Calculated properties

clean TiN(100), surface N atom (bonded to 5 Ti, and to W of the adsorbate; level with the adsorbate-free surface's top heavy atom) beside the adsorbed product of the step WF6 → WF5* + F*, surface concentration Γ = 0.86 nm⁻² | r²SCAN+rVV10 (remark: the program warned about the relaxation's electronic state; the product may have lower forms) | shortest N-Ti bond distance 1.99 angstrom | d_max(N–Ti) 2.18 angstrom | nitrogen–tungsten bond distance to the adsorbate 2.01 angstrom